According to PET-OMat-S (machine-learned potential), the (001) surface of Ag4Si [P-421c] (8.6 Å film) has a surface energy γ of 0.94 J m-2.
According to r²SCAN, a neutral Zr-site vacancy (V_Zr) in MgNa2Se4Zr [P2/m] (32-atom supercell, referenced to the pure elements) has a formation energy of 8.62 eV.
At the AM05 level, CaCu2O3 [Pmmn] shows an electronic DOS in a window of about ±0.4 eV centered on the Fermi energy of 0.286 states/eV per atom.
According to HSE, Cd substituting for Si in Fe5B2Si [I4/mcm] (1 in 4) has an energy of substitution of 3.09 eV.
At the rMS-RPBEl level, GaIr2Ta [I4/mmm] shows a volume per atom of 14.9 Å3/atom.
At the HSE level, Ti2Ni-type Hf2Rh shows an electronic DOS in a window of about ±0.4 eV centered on the Fermi energy of 0.647 states/eV per atom.
According to r²SCAN, the (0 1 0) face of Ga2PdY [Cmcm] (15.0 Å thin film) has a WF of 3.34 eV.
According to GGA-PBEsol, Cr3WZr2 [R-3m] has a formation energy from the elements of -0.05 eV/atom.
According to HSE, the (1 1 0) face of AsIn2Sb [I-42d] (11.2 Å thin film) has an electron affinity χ of 3.86 eV.
According to GGA-PBEsol, PaRu2In [I4/mmm] (under -0.8% of biaxial strain in the (001) plane) (remark: doubtful: the average over energy may be far from the value at the Fermi level itself, and can even change the other way) has an electronic DOS in a window of about ±0.4 eV centered on the Fermi energy of 1.006 states/eV per atom.
At the Stillinger-Weber (force field) level, Cd5S2SeTe2 [Cm] shows a bulk elastic modulus of 50 GPa.
At the GGA-PBEsol level, neutral interstitial O (O_i) in O12Sr4TaTi3 [Im-3m] (40-atom supercell, referenced to the pure elements) shows a formation energy of -0.18 eV.
At the DFT-LDA level, Cu4Si2Ti3 [P-62m] (remark: doubtful: it includes the strain energy of another functional's geometry) shows a formation energy from the elements of -0.46 eV/atom.
According to r²SCAN, a slab model of the (100) surface of CoSn2 (~13 Å thick) has a computed E_gap of 0.00 eV.
According to GGA-PBEsol, AgGeSc [P-6m2] has a formation energy from the elements of -0.53 eV/atom.
At the r²SCAN level, neutral antisite Mn on the Ti sublattice (Mn_Ti) in MnTe6Ti2 [P-3m1] (36 atoms per supercell) shows an electronic DOS in a window of about ±0.4 eV centered on the Fermi energy of 0.431 states/eV per atom, a spin polarization near the Fermi level of 40.40 %, a total spin moment ms of the cell of 16.17 Bohr magnetons and a maximum local spin moment of 3.851 Bohr magnetons.